DFT results

α-cristobalite SiO₂(101) terminated by 4.9 non-geminal single silanol groups per nm², reaction O-Ni(EtCp)* + H2O → O-Ni(OH)* + EtCpH (co-reactant's ligand exchange; following O-H* + Ni(EtCp)2 → O-Ni(EtCp)* + EtCpH; the grafted Ni is bonded to one O and one OH of the surface), 1.63 nm² supercell by rev-vdW-DF2//r2SCAN+rVV10 (remark: r2SCAN+rVV10 missed its lab check on barriers; a lower path may exist) => energy barrier measured from the adsorbed state 1.39 eV, apparent activation energy (TS relative to the separated reactants) 0.64 eV, reverse activation barrier measured from the adsorbed final state 0.35 eV, overall kinetic barrier for reaction and desorption (largest cumulative climb between any state and a later one) 1.79 eV